DFT results

According to HSE, Al₂CoGa in Cmcm has a bulk modulus of 116 GPa.
At the r²SCAN level, Hg₃Ni₆TaV₂ in Cmmm (in the unit cell of TaV₂Ni₆Zn₃) shows a bulk modulus of 337 GPa.
At the SevenNet-l3i5 (machine-learned potential) level, AuBi₂Ni₉ in P4/mmm shows a bulk modulus of 159 GPa.
At the MACE-MPA-0 (machine-learned potential) level, titanium(III) phosphide (TiP) in Fm3̄m (in the unit cell of ScP) shows a bulk modulus of 45 GPa.
According to GGA-PBEsol, CoPtSi4 in P4/mmm has a bulk modulus of 178 GPa.
At the GGA-PBEsol level, Co3Ga in Fm-3m shows a bulk modulus of 213 GPa.
At the MACE-MPA-0 (machine-learned potential) level, AgAl₄Co₂Ni in Pmm2 shows a bulk modulus of 156 GPa.
According to rVV10, S₂Se₂TiV in P6̄m2 has a bulk modulus of 45 GPa.
According to PET-OMat-S (machine-learned potential), MnPtCo4 in Cmmm has a bulk modulus of 169 GPa.
At the MACE-MPA-0 (machine-learned potential) level, Re₄Ti₅W in P4/mmm (under an applied pressure of 4 GPa) shows a bulk modulus of 254 GPa.
At the GGA-PBEsol level, Ag₂BeHfS₄ in I4̄2m shows a bulk modulus of 74 GPa.
According to r²SCAN, Cu₂Ni in Cmcm has a bulk modulus of 184 GPa.